Relaxed structures from a DFT study of interstitial O at the coincidence interface of C54 TiSi2(001) with N-terminated TiN(111)

They can include metastable forms and reference structures, such as a clean host or a free molecule. Learned potentials proposed many of the starting structures, and made any amorphous part.

A slab (N76OSi80Ti97), relaxed in r2SCAN with the first 59 atoms held:
254
Lattice="11.873 4.1324 0 2.3153 12.3972 0 0 0 33.91" pbc="T T F"
Ti 6.746 12.921 12.448
Ti 1.578 0.713 12.522
Ti 6.043 2.951 12.542
Ti 7.681 5.336 12.515
Ti 4.798 5.538 12.549
Ti 12.162 7.48 12.549
Ti 9.275 7.725 12.517
Ti 6.421 7.929 12.505
Ti 3.5 8.15 12.505
Ti 7.993 10.312 12.549
Ti 5.175 10.5 12.481
Ti 3.167 3.127 12.57
Ti 10.599 5.1 12.567
Ti 1.856 5.755 12.616
Ti 10.864 10.109 12.579
Ti 2.295 10.737 12.608
Ti 12.488 12.507 12.615
Ti 9.603 12.75 12.583
Ti 11.27 15.127 12.567
N 4.554 2.164 13.589
N 1.678 2.338 13.645
N 10.671 6.753 13.614
N 7.794 7.007 13.595
N 2.052 7.411 13.627
N 6.182 4.607 13.705
N 6.521 9.55 13.667
N 10.901 11.841 13.749
N 5.36 12.186 13.702
N 9.073 4.479 13.825
N 9.327 9.389 13.814
N 3.772 9.729 13.78
N 8.017 12.063 13.768
N 2.46 12.357 13.805
N 9.78 14.42 13.758
N 12.162 9.112 13.855
N 12.675 14.261 13.866
N 3.288 4.793 14.218
N 4.884 7.175 14.187
Si 6.691 12.444 15.05
Si 4.202 8.616 15.145
Ti 4.228 11.303 15.128
Ti 9.151 11.1 15.164
Ti 4.386 2.995 15.349
Si 9.044 5.598 15.298
Si 4.327 5.831 15.348
Ti 6.818 7.095 15.321
Ti 11.35 15.359 15.311
Si 1.913 1.937 15.376
Si 6.701 4.378 15.406
Ti 11.506 7.205 15.37
Si 9.211 8.439 15.38
Si 6.61 9.917 15.395
Si 11.436 12.152 15.444
Si 13.279 13.705 15.445
Si 9.079 14.273 15.39
Si 11.72 4.642 15.452
Ti 1.909 7.104 15.523
Si 11.635 9.757 15.483
Si 2.072 4.324 15.581
N 0.057 0.026 6.519
N 4.558 2.206 6.512
N 1.672 2.425 6.52
N 9.057 4.37 6.523
N 6.173 4.591 6.523
N 3.288 4.813 6.53
N 10.67 6.77 6.522
N 7.788 6.981 6.512
N 4.9 7.196 6.518
N 2.019 7.417 6.543
N 12.283 9.168 6.538
N 9.408 9.379 6.518
N 6.522 9.592 6.503
N 3.632 9.807 6.517
N 11.026 11.769 6.539
N 8.145 11.99 6.509
N 5.254 12.208 6.5
N 12.634 14.158 6.536
N 9.763 14.379 6.526
Ti 3.053 1.477 7.331
Ti 12.047 5.822 7.349
Ti 9.166 6.039 7.343
Ti 6.284 6.261 7.342
Ti 7.902 8.651 7.332
Ti 5.017 8.867 7.333
Ti 9.516 11.044 7.347
Ti 6.636 11.263 7.318
Ti 3.754 11.476 7.332
Ti 8.251 13.658 7.337
Ti 7.55 3.651 7.351
Ti 4.666 3.869 7.351
Ti 1.787 4.086 7.361
Ti 3.4 6.478 7.363
Ti 10.783 8.431 7.354
Ti 2.137 9.083 7.37
Ti 12.395 10.827 7.383
Ti 11.133 13.433 7.368
Ti 12.748 15.825 7.355
N 1.56 0.751 8.874
N 6.064 2.924 8.876
N 3.172 3.152 8.881
N 10.56 5.099 8.886
N 7.687 5.311 8.88
N 4.787 5.532 8.894
N 1.904 5.752 8.906
N 12.167 7.501 8.885
N 9.288 7.712 8.881
N 6.401 7.917 8.867
N 3.519 8.138 8.886
N 10.9 10.107 8.91
N 8.028 10.32 8.868
N 5.136 10.54 8.858
N 2.256 10.748 8.89
N 12.513 12.495 8.912
N 9.646 12.714 8.892
N 6.759 12.938 8.865
N 11.266 15.103 8.9
Ti 4.561 2.233 10.02
Ti 1.672 2.424 10.042
Ti 9.067 4.371 10.035
Ti 10.676 6.762 10.038
Ti 7.778 6.968 10.023
Ti 4.897 7.191 10.023
Ti 9.405 9.376 10.03
Ti 6.517 9.589 10.017
Ti 3.638 9.8 10.036
Ti 8.146 11.988 10.008
Ti 5.249 12.2 9.986
Ti 9.764 14.391 10.037
Ti 6.175 4.595 10.07
Ti 3.294 4.816 10.069
Ti 2.022 7.401 10.095
Ti 12.289 9.165 10.065
Ti 11.026 11.773 10.091
Ti 2.379 12.409 10.06
Ti 12.651 14.152 10.068
N 6.644 11.252 11.228
N 3.058 1.486 11.259
N 7.57 3.651 11.299
N 4.665 3.881 11.309
N 1.793 4.09 11.32
N 12.067 5.813 11.29
N 9.186 6.041 11.294
N 6.273 6.252 11.291
N 3.397 6.466 11.327
N 10.784 8.451 11.298
N 7.893 8.651 11.267
N 5.026 8.847 11.256
N 2.134 9.08 11.328
N 9.499 11.059 11.322
N 3.772 11.46 11.295
N 11.13 13.45 11.332
N 8.259 13.67 11.264
N 12.772 15.82 11.328
N 12.388 10.828 11.353
Ti 3.098 9.147 17.383
Ti 7.898 9.161 17.431
Si 7.866 11.904 17.41
Ti 5.546 13.336 17.39
Ti 10.288 5.035 17.461
Ti 5.529 5.077 17.501
Si 3.231 6.421 17.541
Si 5.502 7.811 17.49
Si 10.287 10.53 17.522
Si 5.517 10.653 17.457
Si 3.061 11.849 17.452
Ti 10.245 13.295 17.456
Si 12.652 14.766 17.524
Si 5.581 2.342 17.589
Si 0.862 2.352 17.595
Si 7.855 3.639 17.559
Si 3.192 3.658 17.578
Si 7.986 6.451 17.55
Si 10.259 7.742 17.561
Ti 12.711 9.173 17.664
Si 12.586 11.846 17.699
Ti 0.792 0.868 19.61
Si 10.33 6.425 19.639
Si 3.153 7.782 19.629
Si 7.872 7.785 19.616
Ti 5.526 9.211 19.605
Si 3.202 10.549 19.6
Si 7.944 10.577 19.573
Si 5.482 11.92 19.574
Si 10.255 11.887 19.65
Ti 7.872 13.285 19.645
Si 3.189 2.301 19.683
Si 0.81 3.578 19.749
Si 5.461 3.647 19.708
Si 10.201 3.668 19.659
Ti 3.18 5.046 19.662
Ti 7.884 5.053 19.702
Si 5.534 6.507 19.661
Ti 10.311 9.162 19.651
Ti 12.621 13.344 19.683
Si 10.259 14.71 19.687
Si 12.733 10.585 19.787
Si 11.42 5.558 21.713
Si 2.124 8.645 21.681
Si 6.788 8.57 21.743
Si 11.536 8.596 21.744
Si 9.084 9.841 21.744
Ti 6.77 11.249 21.738
Si 4.356 12.598 21.676
Si 6.541 13.854 21.73
Ti 13.828 15.367 21.749
Si 9.091 4.399 21.844
Si 2.002 5.42 21.844
Si 6.613 5.796 21.805
Ti 9.09 7.1 21.764
Si 4.36 9.898 21.801
Si 9.117 12.631 21.796
Ti 6.689 3 21.889
Si 4.361 4.55 21.873
Ti 4.303 7.155 21.913
Ti 11.481 11.264 21.901
Si 11.416 14.009 21.864
Ti 1.957 2.864 22.026
Si 1.787 7.112 23.471
Si 4.397 2.888 23.558
Si 11.117 7.031 23.575
Si 11.473 4.168 23.93
Si 6.78 4.657 23.886
Ti 6.742 7.259 23.949
Si 9.088 8.569 23.851
Si 6.904 9.821 23.885
Si 1.988 9.923 23.905
Ti 9.355 11.18 23.924
Ti 4.561 11.504 23.875
Si 9.2 13.783 23.911
Si 8.954 5.74 23.974
Si 4.673 8.843 23.997
Si 11.651 9.772 23.96
Ti 11.363 15.428 24.02
Si 11.578 12.807 24.154
Ti 2.679 4.718 24.279
Si 7.022 12.092 24.565
Si 0.995 2.706 25.166
Si 4.984 5.556 25.418
Ti 3.1 7.514 25.519
Ti 5.997 3.014 25.696
Si 3.611 10.01 25.748
Si 3.282 12.589 25.831
Ti 10.758 8.414 25.851
Ti 10.453 5.239 25.994
Si 8.065 8.291 26.017
Ti 7.534 5.643 26.106
Ti 10.115 13.4 26.247
Ti 12.969 14.536 26.2
Si 8.063 10.725 26.363
Si 10.491 10.809 26.408
Si 12.496 12.082 26.476
Si 8.642 3.481 26.618
O 8.577 14.146 26.971
Si 9.353 7.001 27.422

A slab (N76OSi80Ti97), relaxed in r2SCAN with the first 59 atoms held:
254
Lattice="11.873 4.1324 0 2.3153 12.3972 0 0 0 33.91" pbc="T T F"
Ti 6.746 12.921 12.448
Ti 1.578 0.713 12.522
Ti 6.043 2.951 12.542
Ti 7.681 5.336 12.515
Ti 4.798 5.538 12.549
Ti 12.162 7.48 12.549
Ti 9.275 7.725 12.517
Ti 6.421 7.929 12.505
Ti 3.5 8.15 12.505
Ti 7.993 10.312 12.549
Ti 5.175 10.5 12.481
Ti 3.167 3.127 12.57
Ti 10.599 5.1 12.567
Ti 1.856 5.755 12.616
Ti 10.864 10.109 12.579
Ti 2.295 10.737 12.608
Ti 12.488 12.507 12.615
Ti 9.603 12.75 12.583
Ti 11.27 15.127 12.567
N 4.554 2.164 13.589
N 1.678 2.338 13.645
N 10.671 6.753 13.614
N 7.794 7.007 13.595
N 2.052 7.411 13.627
N 6.182 4.607 13.705
N 6.521 9.55 13.667
N 10.901 11.841 13.749
N 5.36 12.186 13.702
N 9.073 4.479 13.825
N 9.327 9.389 13.814
N 3.772 9.729 13.78
N 8.017 12.063 13.768
N 2.46 12.357 13.805
N 9.78 14.42 13.758
N 12.162 9.112 13.855
N 12.675 14.261 13.866
N 3.288 4.793 14.218
N 4.884 7.175 14.187
Si 6.691 12.444 15.05
Si 4.202 8.616 15.145
Ti 4.228 11.303 15.128
Ti 9.151 11.1 15.164
Ti 4.386 2.995 15.349
Si 9.044 5.598 15.298
Si 4.327 5.831 15.348
Ti 6.818 7.095 15.321
Ti 11.35 15.359 15.311
Si 1.913 1.937 15.376
Si 6.701 4.378 15.406
Ti 11.506 7.205 15.37
Si 9.211 8.439 15.38
Si 6.61 9.917 15.395
Si 11.436 12.152 15.444
Si 13.279 13.705 15.445
Si 9.079 14.273 15.39
Si 11.72 4.642 15.452
Ti 1.909 7.104 15.523
Si 11.635 9.757 15.483
Si 2.072 4.324 15.581
N 0.057 0.026 6.52
N 4.558 2.206 6.512
N 1.672 2.425 6.52
N 9.057 4.37 6.523
N 6.173 4.59 6.523
N 3.288 4.813 6.53
N 10.67 6.769 6.522
N 7.788 6.981 6.512
N 4.901 7.196 6.518
N 2.02 7.417 6.542
N 12.283 9.168 6.538
N 9.409 9.379 6.518
N 6.522 9.591 6.503
N 3.632 9.807 6.517
N 11.026 11.769 6.539
N 8.146 11.99 6.509
N 5.254 12.208 6.5
N 12.634 14.158 6.536
N 9.763 14.379 6.526
Ti 3.053 1.476 7.331
Ti 12.047 5.822 7.35
Ti 9.166 6.039 7.343
Ti 6.284 6.261 7.342
Ti 7.903 8.651 7.332
Ti 5.017 8.867 7.333
Ti 9.516 11.044 7.348
Ti 6.636 11.263 7.318
Ti 3.754 11.476 7.332
Ti 8.251 13.658 7.337
Ti 7.55 3.65 7.351
Ti 4.667 3.869 7.351
Ti 1.787 4.086 7.361
Ti 3.4 6.477 7.363
Ti 10.783 8.431 7.354
Ti 2.137 9.083 7.37
Ti 12.396 10.826 7.383
Ti 11.133 13.433 7.368
Ti 12.748 15.825 7.355
N 1.56 0.751 8.874
N 6.064 2.924 8.876
N 3.172 3.152 8.881
N 10.56 5.099 8.886
N 7.687 5.311 8.88
N 4.787 5.532 8.894
N 1.904 5.752 8.906
N 12.167 7.501 8.886
N 9.288 7.711 8.881
N 6.401 7.917 8.867
N 3.519 8.138 8.885
N 10.9 10.106 8.91
N 8.029 10.32 8.868
N 5.136 10.539 8.857
N 2.256 10.748 8.89
N 12.513 12.495 8.912
N 9.646 12.714 8.892
N 6.759 12.937 8.865
N 11.266 15.103 8.901
Ti 4.561 2.233 10.02
Ti 1.672 2.424 10.043
Ti 9.066 4.372 10.035
Ti 10.677 6.762 10.038
Ti 7.778 6.968 10.024
Ti 4.897 7.191 10.023
Ti 9.405 9.376 10.03
Ti 6.518 9.589 10.017
Ti 3.638 9.8 10.036
Ti 8.146 11.988 10.008
Ti 5.249 12.2 9.986
Ti 9.763 14.391 10.037
Ti 6.174 4.595 10.07
Ti 3.294 4.816 10.069
Ti 2.022 7.401 10.095
Ti 12.289 9.165 10.065
Ti 11.026 11.773 10.091
Ti 2.378 12.409 10.06
Ti 12.65 14.152 10.068
N 6.644 11.252 11.228
N 3.058 1.486 11.259
N 7.57 3.651 11.299
N 4.665 3.881 11.309
N 1.793 4.09 11.321
N 12.067 5.813 11.29
N 9.186 6.041 11.294
N 6.272 6.252 11.291
N 3.397 6.466 11.327
N 10.784 8.451 11.299
N 7.893 8.651 11.267
N 5.026 8.847 11.256
N 2.135 9.081 11.327
N 9.499 11.059 11.322
N 3.772 11.46 11.295
N 11.129 13.45 11.332
N 8.259 13.67 11.264
N 12.772 15.82 11.328
N 12.388 10.828 11.353
Ti 3.096 9.141 17.375
Ti 7.9 9.153 17.429
Si 3.058 11.844 17.446
Si 7.864 11.903 17.403
Ti 5.544 13.337 17.393
Ti 10.285 5.036 17.459
Ti 5.527 5.077 17.512
Si 3.236 6.415 17.537
Si 5.499 7.812 17.506
Si 10.286 10.531 17.511
Si 5.514 10.643 17.462
Ti 10.243 13.298 17.454
Si 12.646 14.768 17.52
Si 5.583 2.344 17.592
Si 0.863 2.351 17.591
Si 3.189 3.649 17.585
Si 7.851 3.644 17.564
Si 7.985 6.451 17.562
Si 10.254 7.73 17.561
Ti 12.715 9.175 17.662
Si 12.585 11.85 17.695
Si 7.96 10.564 19.543
Ti 0.795 0.859 19.604
Si 10.185 3.674 19.645
Si 3.184 7.769 19.625
Si 7.883 7.784 19.638
Ti 5.535 9.216 19.64
Ti 10.32 9.167 19.634
Si 3.203 10.548 19.586
Si 5.462 11.926 19.569
Si 10.261 11.896 19.637
Ti 7.844 13.285 19.643
Si 3.206 2.286 19.725
Si 0.826 3.57 19.731
Si 5.446 3.635 19.72
Ti 3.188 5.047 19.667
Ti 7.883 5.058 19.721
Si 10.338 6.42 19.655
Si 5.545 6.512 19.691
Ti 12.62 13.353 19.671
Si 10.227 14.716 19.688
Si 12.76 10.6 19.781
Si 2.168 8.683 21.624
Si 11.421 5.497 21.716
Si 11.566 8.624 21.698
Si 9.113 9.828 21.74
Ti 6.789 11.214 21.664
Si 4.27 12.544 21.694
Ti 13.765 15.35 21.727
Si 2.023 5.435 21.844
Si 6.642 5.836 21.839
Ti 9.117 7.105 21.795
Si 6.805 8.567 21.789
Si 9.081 12.604 21.757
Si 6.514 13.74 21.822
Si 11.383 14.004 21.843
Ti 6.663 3.023 21.905
Si 9.101 4.406 21.867
Si 4.382 4.601 21.905
Si 4.368 9.977 21.853
Ti 11.481 11.256 21.885
Ti 1.939 2.861 22.01
Ti 4.331 7.235 21.996
Si 1.77 7.182 23.401
Si 11.3 7.082 23.467
Si 4.285 2.87 23.562
Si 1.884 9.828 23.826
Si 9.2 13.764 23.826
Si 6.902 4.691 23.874
Si 9.174 8.577 23.889
Si 7.073 9.932 23.905
Ti 9.326 11.211 23.89
Ti 5.261 12.035 23.93
Si 9.107 5.723 24.036
Ti 6.858 7.293 24.016
Si 11.644 9.769 23.957
Ti 11.343 15.392 24.024
Si 13.862 16.373 24.05
Si 4.828 9.114 24.118
Si 11.531 12.772 24.108
Ti 2.962 5.01 24.279
Si 1.518 2.873 24.679
Ti 2.957 7.878 25.446
Si 7.426 12.899 25.398
Ti 5.949 3.087 25.474
Si 5.272 5.592 25.57
Si 3.517 10.472 25.598
Si 1.149 0.577 25.766
Ti 11.049 8.167 25.794
O 3.649 6.095 25.855
Si 8.303 8.257 26.116
Ti 10.028 13.105 26.124
Ti 12.816 14.381 26.108
Ti 10.394 4.864 26.16
Ti 7.681 5.604 26.163
Si 10.665 10.557 26.332
Si 8.313 10.806 26.331
Si 12.455 12.027 26.505
Si 8.344 3.192 26.64
Si 9.599 6.853 27.426

A slab (N76OSi80Ti97), relaxed in r2SCAN with the first 59 atoms held:
254
Lattice="11.873 4.1324 0 2.3153 12.3972 0 0 0 33.91" pbc="T T F"
Ti 6.746 12.921 12.448
Ti 1.578 0.713 12.522
Ti 6.043 2.951 12.542
Ti 7.681 5.336 12.515
Ti 4.798 5.538 12.549
Ti 12.162 7.48 12.549
Ti 9.275 7.725 12.517
Ti 6.421 7.929 12.505
Ti 3.5 8.15 12.505
Ti 7.993 10.312 12.549
Ti 5.175 10.5 12.481
Ti 3.167 3.127 12.57
Ti 10.599 5.1 12.567
Ti 1.856 5.755 12.616
Ti 10.864 10.109 12.579
Ti 2.295 10.737 12.608
Ti 12.488 12.507 12.615
Ti 9.603 12.75 12.583
Ti 11.27 15.127 12.567
N 4.554 2.164 13.589
N 1.678 2.338 13.645
N 10.671 6.753 13.614
N 7.794 7.007 13.595
N 2.052 7.411 13.627
N 6.182 4.607 13.705
N 6.521 9.55 13.667
N 10.901 11.841 13.749
N 5.36 12.186 13.702
N 9.073 4.479 13.825
N 9.327 9.389 13.814
N 3.772 9.729 13.78
N 8.017 12.063 13.768
N 2.46 12.357 13.805
N 9.78 14.42 13.758
N 12.162 9.112 13.855
N 12.675 14.261 13.866
N 3.288 4.793 14.218
N 4.884 7.175 14.187
Si 6.691 12.444 15.05
Si 4.202 8.616 15.145
Ti 4.228 11.303 15.128
Ti 9.151 11.1 15.164
Ti 4.386 2.995 15.349
Si 9.044 5.598 15.298
Si 4.327 5.831 15.348
Ti 6.818 7.095 15.321
Ti 11.35 15.359 15.311
Si 1.913 1.937 15.376
Si 6.701 4.378 15.406
Ti 11.506 7.205 15.37
Si 9.211 8.439 15.38
Si 6.61 9.917 15.395
Si 11.436 12.152 15.444
Si 13.279 13.705 15.445
Si 9.079 14.273 15.39
Si 11.72 4.642 15.452
Ti 1.909 7.104 15.523
Si 11.635 9.757 15.483
Si 2.072 4.324 15.581
O 6.644 11.262 3.744
Ti 6.636 11.262 5.363
N 6.518 9.536 6.335
N 8.191 12.014 6.339
N 5.205 12.244 6.327
N 0.068 0.023 6.528
N 4.559 2.207 6.493
N 1.68 2.419 6.527
N 9.057 4.369 6.536
N 6.167 4.591 6.532
N 3.294 4.818 6.542
N 10.672 6.774 6.53
N 7.785 6.992 6.518
N 4.901 7.209 6.527
N 12.281 9.162 6.549
N 9.406 9.379 6.5
N 3.633 9.808 6.498
N 11.011 11.765 6.547
N 12.636 14.154 6.544
N 9.753 14.37 6.534
N 2.011 7.423 6.554
Ti 3.079 1.396 7.267
Ti 7.543 3.637 7.346
Ti 4.667 3.858 7.35
Ti 12.057 5.817 7.347
Ti 9.158 6.05 7.338
Ti 6.282 6.273 7.339
Ti 7.853 8.72 7.27
Ti 5.076 8.935 7.272
Ti 9.425 11.063 7.282
Ti 3.843 11.484 7.268
Ti 8.212 13.579 7.274
Ti 1.794 4.075 7.359
Ti 3.405 6.493 7.362
Ti 10.771 8.437 7.353
Ti 2.147 9.091 7.368
Ti 12.377 10.827 7.383
Ti 11.122 13.426 7.365
Ti 12.762 15.825 7.352
N 6.404 7.938 8.848
N 1.576 0.739 8.855
N 6.064 2.938 8.893
N 3.174 3.166 8.9
N 10.566 5.093 8.896
N 7.69 5.318 8.889
N 4.786 5.542 8.904
N 1.904 5.753 8.922
N 12.175 7.496 8.896
N 9.302 7.704 8.899
N 3.505 8.136 8.904
N 10.91 10.098 8.929
N 8.066 10.296 8.909
N 5.094 10.518 8.897
N 2.243 10.74 8.91
N 12.504 12.49 8.923
N 9.626 12.706 8.872
N 6.763 12.986 8.904
N 11.257 15.101 8.91
Ti 6.521 9.614 9.94
Ti 8.119 11.979 9.93
Ti 5.273 12.185 9.909
Ti 4.558 2.243 10.009
Ti 1.683 2.421 10.033
Ti 9.065 4.372 10.029
Ti 10.685 6.751 10.033
Ti 7.784 6.979 10.016
Ti 4.893 7.204 10.015
Ti 9.414 9.366 10.019
Ti 3.625 9.793 10.023
Ti 9.748 14.394 10.024
Ti 6.177 4.608 10.069
Ti 3.295 4.824 10.067
Ti 2.014 7.398 10.098
Ti 12.293 9.161 10.063
Ti 11.018 11.764 10.084
Ti 2.382 12.396 10.054
Ti 12.637 14.149 10.066
N 6.643 11.253 11.21
N 3.059 1.481 11.257
N 7.567 3.651 11.298
N 4.667 3.886 11.314
N 1.797 4.086 11.324
N 12.074 5.808 11.288
N 9.186 6.042 11.294
N 6.273 6.261 11.289
N 3.399 6.47 11.329
N 10.788 8.447 11.306
N 7.889 8.655 11.264
N 5.03 8.854 11.25
N 2.128 9.081 11.334
N 9.494 11.059 11.322
N 3.777 11.461 11.291
N 11.12 13.447 11.33
N 8.258 13.666 11.262
N 12.773 15.819 11.328
N 12.382 10.827 11.355
Ti 3.097 9.142 17.375
Ti 7.9 9.153 17.427
Si 3.06 11.848 17.445
Si 7.865 11.906 17.403
Ti 5.545 13.338 17.388
Ti 10.286 5.035 17.46
Ti 5.527 5.077 17.514
Si 3.237 6.417 17.537
Si 5.499 7.811 17.503
Si 10.285 10.536 17.512
Si 5.514 10.644 17.458
Ti 10.245 13.3 17.457
Si 12.648 14.771 17.522
Si 5.586 2.344 17.596
Si 0.861 2.351 17.59
Si 3.189 3.648 17.584
Si 7.852 3.646 17.567
Si 7.986 6.449 17.562
Si 10.256 7.732 17.559
Ti 12.715 9.176 17.662
Si 12.586 11.851 17.696
Si 7.967 10.562 19.54
Ti 0.793 0.863 19.604
Si 3.186 7.775 19.623
Si 7.881 7.785 19.636
Ti 5.54 9.218 19.631
Ti 10.324 9.166 19.633
Si 3.195 10.55 19.582
Si 5.466 11.928 19.56
Si 10.266 11.898 19.645
Si 3.211 2.284 19.719
Si 0.831 3.573 19.73
Si 5.449 3.635 19.729
Si 10.186 3.673 19.654
Ti 3.187 5.047 19.662
Ti 7.882 5.058 19.726
Si 10.333 6.421 19.651
Si 5.54 6.513 19.692
Ti 7.851 13.282 19.651
Ti 12.621 13.356 19.673
Si 10.229 14.718 19.696
Si 12.76 10.597 19.779
Si 2.145 8.65 21.628
Si 11.392 5.484 21.708
Si 11.559 8.604 21.698
Si 9.124 9.83 21.742
Ti 6.795 11.222 21.652
Si 4.278 12.538 21.677
Ti 13.775 15.337 21.74
Si 2.019 5.437 21.842
Si 6.639 5.844 21.84
Ti 9.111 7.098 21.792
Si 6.809 8.581 21.788
Si 4.357 9.985 21.811
Si 9.096 12.602 21.772
Si 6.516 13.739 21.82
Ti 6.662 3.018 21.923
Si 9.09 4.398 21.879
Si 4.359 4.589 21.902
Ti 11.499 11.25 21.886
Si 11.389 14.007 21.851
Ti 1.942 2.844 21.999
Ti 4.33 7.232 21.994
Si 11.289 7.05 23.479
Si 1.827 7.168 23.453
Si 4.277 2.858 23.563
Si 6.794 4.723 23.9
Si 9.18 8.556 23.883
Si 11.742 9.714 23.942
Si 1.974 9.766 23.852
Si 7.122 9.981 23.89
Ti 9.418 11.18 23.905
Ti 5.248 12.073 23.929
Si 9.199 13.747 23.862
Si 9.035 5.724 24.032
Ti 6.799 7.334 24.027
Ti 11.313 15.392 24.041
Si 4.883 9.214 24.06
Si 11.572 12.787 24.078
Si 13.836 16.316 24.078
Ti 2.846 4.915 24.253
Si 1.544 2.702 24.67
Ti 3.235 7.839 25.392
Si 7.491 12.856 25.437
Ti 5.936 3.074 25.486
Si 5.066 5.684 25.454
Si 3.574 10.433 25.633
Si 1.102 0.502 25.815
Ti 11.039 8.158 25.788
Ti 10.347 4.892 26.133
Si 8.289 8.261 26.094
Ti 10.133 13.078 26.134
Ti 12.86 14.383 26.112
Ti 7.61 5.58 26.158
Si 10.784 10.555 26.344
Si 8.423 10.789 26.363
Si 12.648 11.972 26.425
Si 8.355 3.186 26.647
Si 9.56 6.863 27.413
